Simulation summary

Crystal & Symmetry & Theory & Δn & Refraction index \\
\hline
Al2ZnGeN4 & Pmn21 & r2SCAN, of the electrons alone, at long wavelengths & 0.030 & 2.189 \\
Au2BaGeSe4 & I222 & r2SCAN, of the electrons alone, at long wavelengths & 0.357 & 2.718 \\
zinc molybdate & P-1 & HSE06, of the electrons alone, at long wavelengths & 0.054 & 1.802 \\
Rb2Te5 & C2/m & HSEsol, of the electrons alone, at long wavelengths & 0.986 & 3.256 \\